1. Ga2AlPTe3 (Cm, no. 8): MS2 (remark: doubtful: it includes the strain energy of another functional's geometry) ΔEf -0.37 eV atom⁻¹
2. ordered Sn0.25Si0.75O2 (Immm, no. 71), uniaxial ε_[100] = -2.25%, ε⊥ = 0: HSE06@PBE calculated band-gap energy 6.14 eV
3. Pt5ZnSi (P4/mmm, no. 123): r2SCAN+SOC ΔEf -0.49 eV atom⁻¹
4. Fe5Co6Ga (Cmmm, no. 65): r2SCAN density of states N(E) averaged over approximately EF ± 0.4 eV 0.274 states/eV per atom, spin polarisation in the vicinity of the Fermi level 9.17 %, modulus of rigidity (Hill average) 118.6 GPa, E_Hill 297.6 GPa, largest atomic spin magnetic moment 3.092 Bohr magnetons, νH 0.255
5. C4H12Sb10S8 (P-1, no. 2), under 2 GPa pressure: r2SCAN+D3(BJ) lattice parameter a 6.946 Å, unit cell dimension b 9.376 Å, cell length c 10.11 Å, D_calc 4.120 g cm⁻³, avg. NN distance rNN 1.812 Å
6. In3Ga3Sb2As4 (P3m1, no. 156): PBEsol modulus of rigidity (Hill average) 25.51 GPa, E_Hill 65.94 GPa, c11 84.71 GPa, c12 38.22 GPa, c13 28.97 GPa, c33 116.9 GPa
7. WMoSSe2Te (P3m1, no. 156): rev-vdW-DF2 ΔEf -0.54 eV atom⁻¹
8. KCd2Hg2P3 (R-3m): r2SCAN ΔEf -0.16 eV atom⁻¹
9. LaCoAlGa (Cmc21, no. 36): PET-OMat-S (machine-learned potential) ΔEf -0.50 eV atom⁻¹
10. MgS (P3m1, no. 156): HSE06 (remark: doubtful: it includes the strain energy of another functional's geometry) ΔEf -1.55 eV atom⁻¹; vs experimental value: MgS (rock-salt, Fm-3m): formation enthalpy -351 kJ/mol (298 K)
11. NaCdAsO4 (I-4, no. 82), in the NaZnAsO4 lattice: PBEsol avg. NN distance rNN 1.868 Å, Cd-site bond length averaged over the 4 nearest neighbours 2.150 Å
12. double perovskite Sr2AlNbO6, +2.25% (111) biaxial strain, out-of-plane dimension fixed: HISS (remark: doubtful: the result may have an error that comes from the set-up or the analysis) electron band mass 0.92 m0
13. cubic PbVO3 (Pm-3m, no. 221): r2SCAN D_calc 8.742 g cm⁻³, avg. NN distance rNN 2.098 Å, lattice parameter a 3.874 Å, Pb-site bond length averaged over the 12 nearest neighbours 2.739 Å
14. TaMoCN (P3m1, no. 156), +0.5% isotropic strain within the (0001) plane: r2SCAN atomic volume 10.8 Å³/atom
15. Zn2Ga3AlO8 (R-3m), +5.4% shear strain between [1-100] and [0001]: LDA (remark: doubtful) hole effective mass (harmonic mean over directions) 1.411 m0
16. Mn3FeCo2Ni6 (Pmm2, no. 25): r2SCAN (remark: doubtful: it relaxed to a cell whose proportions differ from the given one's by over 8%) total magnetic moment per atom 1.82 Bohr magnetons per atom